Calculated properties

RbTlO2 (R-3m), at 300 K
functional: r2SCAN
frequency below which heat is carried (50%): 67 cm-1
frequency below which heat is carried (90%): 134 cm-1

1T-PtS2 (P-3m1), at 600 K
functional: r²SCAN+rVV10
frequency below which heat is carried (50%): 90 cm-1
frequency below which heat is carried (90%): 141 cm-1